GGA-PBEsol predicts that In₅RuY in P4/mmm has a density of states within about 0.2 eV of the Fermi energy of 0.393 states/eV per atom.

GGA-PBEsol gives Ni₃PdSi₂ in P6̄m2 (on the lattice of CoNi3Si2) a density of states within about 0.2 eV of the Fermi energy of 0.514 states/eV per atom.

LDA gives Fe₃Pd₅ in P4/mmm (-2.4% uniaxial strain along [100]) a density of states within about 0.2 eV of the Fermi energy of 0.728 states/eV per atom, a spin polarisation in the vicinity of the Fermi level of -46.82 % and a maximum spin magnetic moment on a single atom of 2.906 μ_B.

rev-vdW-DF2 gives In2Te in Cmcm (at 2 GPa) a density of states within about 0.2 eV of the Fermi energy of 0.420 states/eV per atom.

optB86b-vdW gives Ga₅RhU in P4/mmm a density of states within about 0.2 eV of the Fermi energy of 0.627 states/eV per atom.

BEEF-vdW gives FeO₄Y₂ in I4/mmm (at 6 GPa) a density of states within about 0.2 eV of the Fermi energy of 0.290 states/eV per atom, a spin polarisation in the vicinity of the Fermi level of -65.94 % and a maximum spin magnetic moment on a single atom of 2.265 μ_B.

v2-sregTM gives α-molybdenum diboride (+1% uniaxial strain along [1-100], other dimensions held) a density of states within about 0.2 eV of the Fermi energy of 0.503 states/eV per atom and a ⟨vF⟩ of 6.359 10⁵ m/s.

SCAN predicts that CGeSi₅Sn in P222 (+3% uniaxial strain along [001], other dimensions held) has a density of states within about 0.2 eV of the Fermi energy of 0.123 states/eV per atom.

rSCAN gives Hf4AlC2Se in P-6m2 a density of states within about 0.2 eV of the Fermi energy of 0.181 states/eV per atom.

LDA predicts that Hf₂S₅SnTe in P3m1 has a density of states within about 0.2 eV of the Fermi energy of 0.142 states/eV per atom.

v2-sregTM predicts that PtAg2Au2 in Cm has a density of states within about 0.2 eV of the Fermi energy of 0.305 states/eV per atom.

TPSS predicts that Ag₄InSc₅ in P4/mmm (+2.25% biaxial strain in the (001) plane, other dimensions held) has a density of states within about 0.2 eV of the Fermi energy of 0.910 states/eV per atom.

GGA-PBEsol predicts that GeSeU in I4/mmm (+1.5% uniaxial strain along [001]) has a density of states within about 0.2 eV of the Fermi energy of 1.734 states/eV per atom, a spin polarisation in the vicinity of the Fermi level of 75.57 %, a maximum spin magnetic moment on a single atom of 1.688 μ_B, an elastic strain energy of 1.400 meV per atom and a uniaxial stress (tension positive) of 1.556 GPa. In experiments on unstrained GeSeU (UGeTe type, I4/mmm), the ordered moment is 0.3 μB (for U).

r²SCAN gives Ge₃Ir₂Ni₂Si in Pm (+3% biaxial strain in the (010) plane) a density of states within about 0.2 eV of the Fermi energy of 0.368 states/eV per atom, an elastic strain energy of 19.20 meV per atom and a half-trace of the in-plane stress tensor (compression negative) of 6.024 GPa.

vdW-DF-cx predicts that Nb2AuC in P63/mmc (+2% biaxial strain in the (11-20) plane) has a density of states within about 0.2 eV of the Fermi energy of 0.541 states/eV per atom.

LAK predicts that PSiSn₂Te₂ in P4̄m2 (on the lattice of Ti2SiPTe2) has a density of states within about 0.2 eV of the Fermi energy of 0.400 states/eV per atom.